K2UHfN4 (potassium uranium hafnium nitride) (space group #10) by r2SCAN shifted to the HSE06 gap → calculated absorption threshold measured from the band-gap energy 0.43 eV, photon energy hν at the 10 per micron onset of direct absorption 3.10 eV, α_dir(589 nm) 0.00 per μm, maximum theoretical PV efficiency for a 0.5-micrometer-thick absorber (direct absorption only) 8.5 %
Cs3BiU2S9 (cesium bismuth uranium sulfide) (space group #164) by r2SCAN+rVV10 shifted to the HSE06 gap → calculated absorption threshold measured from the band-gap energy 0.02 eV, photon energy hν at the 10 per micron onset of direct absorption 1.36 eV, α_dir(589 nm) 19 per μm, maximum theoretical PV efficiency for a 0.5-micrometer-thick absorber (direct absorption only) 32.5 %
Na4PbGe2Se6 (space group #5) by r2SCAN+rVV10 shifted to the HSE06 gap → calculated absorption threshold measured from the band-gap energy 0.12 eV, photon energy hν at the 10 per micron onset of direct absorption 2.94 eV, α_dir(589 nm) 0.00 per μm, maximum theoretical PV efficiency for a 0.5-micrometer-thick absorber (direct absorption only) 15.3 %
Cs2PbZn2Te4 (space group C2/m) by r2SCAN+rVV10 shifted to the HSE06 gap → calculated absorption threshold measured from the band-gap energy 0.78 eV, photon energy hν at the 10 per micron onset of direct absorption 3.03 eV, α_dir(589 nm) 0.64 per μm, maximum theoretical PV efficiency for a 0.5-micrometer-thick absorber (direct absorption only) 13.1 %